{"compound": "L12-ordered Fe₃Pt", "method": "DFT-PBE", "net moment [μB per atom]": 2.0, "experiment": "saturation moment per atom 2.24 μB (Cu3Au type, 0 K, ordered state)"}